First-principles data

| Compound | System | Theory | Remark | Mean optical permittivity |
|---|---|---|---|---|
| tetragonal (P42/nmc) ZrO2 with N on 3.12% of the anion sites and F on 3.12% of the anion sites | Zr$_{32}$O$_{60}$N$_2$F$_2$ supercell, zero stress | LDA | not checked against measurements | 5.62 |
| tetragonal (P42/nmc) ZrO$_2$:Fe with Fe at a cation-site fraction of 12.5% and compensating V_O at an O-site fraction of 3.12% | relaxed lattice parameters and positions (zero stress), one Zr$_{28}$Fe$_4$O$_{62}$ SQS, no configurational averaging | r2SCAN+rVV10 | not checked against measurements; the tetragonal cell is distorted, and is tetragonal only on average | 5.22 |
| Y/Ta co-substituted Pca2₁ Hf$_{0.5}$Zr$_{0.5}$O$_2$ (Y on 12.5% of cation sites, Ta on 12.5% of cation sites) | relaxed lattice parameters and positions (zero stress), one Hf$_{12}$Zr$_{12}$Y$_4$Ta$_4$O$_{64}$ SQS, no configurational averaging | LDA | not checked against measurements | 5.34 |
| Sb-doped polar orthorhombic Hf$_{0.5}$Zr$_{0.5}$O$_2$ (Pca2₁) with Sb on 12.5% of cation sites and charge-compensating vacancies on 3.12% of O sites | relaxed lattice parameters and positions (zero stress), one Hf$_{14}$Zr$_{14}$Sb$_4$O$_{62}$ SQS, no configurational averaging | r2SCAN+rVV10 | not checked against measurements | 5.09 |
| tetragonal (P42/nmc) HfO2 with Y on 9.38% of the cation sites and P on 9.38% of the cation sites | stress-free, one quasi-random Hf26Y3P3O64 cell | GGA-PBEsol | not checked against measurements; the tetragonal cell is distorted, and is tetragonal only on average; the cell is held, and may deform if free | 4.85 |
| monoclinic ZrO$_2$, space group P21/c, doped with lanthanum (6.25% of cation sites) and containing 1.56% compensating oxygen vacancies | relaxed lattice parameters and positions (zero stress), one Zr$_{30}$La$_2$O$_{63}$ SQS, no configurational averaging | LDA | not checked against measurements | 5.28 |
| tetragonal (P42/nmc) Hf0.5Zr0.5O2 with Gd on 12.5% of the cation sites and compensating vacancies on 3.12% of the O sites | clamped to the polar phase's (001) plane at +2% biaxial strain, in its own lowest orientation, one quasi-random Hf14Zr14Gd4O62 cell | r2SCAN+rVV10 | not checked against measurements; the tetragonal cell is distorted, and is tetragonal only on average | 4.75 |
| tetragonal (P42/nmc) HfO2 with Ce on 6.25% of the cation sites | clamped to the polar phase's (111) plane at +2% biaxial strain, in its own lowest orientation, one quasi-random Hf30Ce2O64 cell | LDA | not checked against measurements; the tetragonal cell is distorted, and is tetragonal only on average | 5.33 |
| Hf$_{0.5}$Zr$_{0.5}$O$_2$ with the tetragonal P42/nmc structure | lattice-matched to the polar phase's (111) plane under -2% biaxial strain, own minimum-energy orientation, cation disorder from a single Hf$_{16}$Zr$_{16}$O$_{64}$ SQS | r2SCAN+rVV10 | not checked against measurements; the tetragonal cell is distorted, and is tetragonal only on average | 4.79 |
| HfO$_2$ in the polar orthorhombic Pca2_1 structure with La replacing 12.5% and Ti replacing 6.25% of the cations, charge-balanced by vacancies on 3.12% of the O sites | relaxed lattice parameters and positions (zero stress), one Hf$_{26}$La$_4$Ti$_2$O$_{62}$ SQS, no configurational averaging | r²SCAN | not checked against measurements; the polar phase is strongly distorted | 4.71 |
| Sc/P co-substituted Pca2₁ HfO$_2$ (Sc on 9.38% of cation sites, P on 9.38% of cation sites) | relaxed lattice parameters and positions (zero stress), one Hf$_{26}$Sc$_3$P$_3$O$_{64}$ SQS, no configurational averaging | GGA-PBEsol | not checked against measurements | 4.90 |
| tetragonal (P42/nmc) HfO$_2$:Pr with Pr at a cation-site fraction of 6.25% and compensating V_O at an O-site fraction of 1.56% | relaxed lattice parameters and positions (zero stress), one Hf$_{30}$Pr$_2$O$_{63}$ SQS, no configurational averaging | GGA-PBEsol | not checked against measurements; the tetragonal cell is distorted, and is tetragonal only on average; the cell is held, and may deform if free | 5.10 |
| monoclinic Hf$_{0.25}$Zr$_{0.75}$O$_2$, space group P21/c, doped with scandium (6.25% of cation sites) and containing 1.56% compensating oxygen vacancies | relaxed lattice parameters and positions (zero stress), one Zr$_{23}$Hf$_7$Sc$_2$O$_{63}$ SQS, no configurational averaging | r²SCAN | not checked against measurements | 4.73 |
| tetragonal (P42/nmc) Hf0.5Zr0.5O2 with Ge on 6.25% of the cation sites | clamped to the polar phase's (001) plane at 0% biaxial strain, in its own lowest orientation, one quasi-random Hf15Zr15Ge2O64 cell | r²SCAN | not checked against measurements; the tetragonal cell is distorted, and is tetragonal only on average | 4.78 |
| tetragonal (P42/nmc) HfO2 with Sn on 3.12% of the cation sites | stress-free, one quasi-random Hf31SnO64 cell | GGA-PBEsol | not checked against measurements | 5.18 |
| P21/c monoclinic phase of ZrO$_2$ with Ge dopants on 3.12% of cation sites and Ti co-dopants on 3.12% | relaxed lattice parameters and positions (zero stress), one Zr$_{30}$GeTiO$_{64}$ SQS, no configurational averaging | LDA | not checked against measurements | 5.35 |
| P21/c ZrO$_2$ co-doped with 6.25% Gd and 3.12% Si on the cation sublattice, charge-compensated by vacancies on 1.56% of O sites | relaxed lattice parameters and positions (zero stress), one Zr$_{29}$Gd$_2$SiO$_{63}$ SQS, no configurational averaging | GGA-PBEsol | not checked against measurements | 5.14 |
| tetragonal (P42/nmc) ZrO2 | clamped to the polar phase's (101) plane at -3% biaxial strain, in its own lowest orientation | GGA-PBEsol | not checked against measurements | 5.57 |
| monoclinic (P21/c) HfO2 with Sc on 12.5% of the cation sites and F on 6.25% of the anion sites | stress-free, one quasi-random Hf28Sc4O60F4 cell | r2SCAN+rVV10 | not checked against measurements | 4.44 |
| 6.25 cat.% La-doped tetragonal HfO$_2$ (P42/nmc) with 1.56% compensating plus 3.12% uncompensated vacancies on the O sites | relaxed lattice parameters and positions (zero stress), one Hf$_{30}$La$_2$O$_{61}$ SQS, no configurational averaging | GGA-PBEsol | not checked against measurements; the tetragonal cell is distorted, and is tetragonal only on average | 5.54 |
| tetragonal (P42/nmc) Hf0.5Zr0.5O2 with Ce on 9.38% of the cation sites | stress-free, one quasi-random Zr15Hf14Ce3O64 cell | GGA-PBEsol | not checked against measurements | 5.66 |
| tetragonal (P42/nmc) ZrO2 with Ni on 9.38% of the cation sites and compensating vacancies on 4.69% of the O sites | stress-free, one quasi-random Zr29Ni3O61 cell | GGA-PBEsol | not checked against measurements | 5.67 |
| P21/c monoclinic phase of ZrO$_2$ with Mg dopants on 3.12% of cation sites and Nb co-dopants on 6.25% | relaxed lattice parameters and positions (zero stress), one Zr$_{29}$Nb$_2$MgO$_{64}$ SQS, no configurational averaging | HSE | not checked against measurements | 4.55 |
| tetragonal (P42/nmc) HfO2 with Ba on 3.12% of the cation sites and compensating vacancies on 1.56% of the O sites | clamped to the polar phase's (111) plane at +3% biaxial strain, in its own lowest orientation, one quasi-random Hf31BaO63 cell | r²SCAN | not checked against measurements; the tetragonal cell is distorted, and is tetragonal only on average | 4.60 |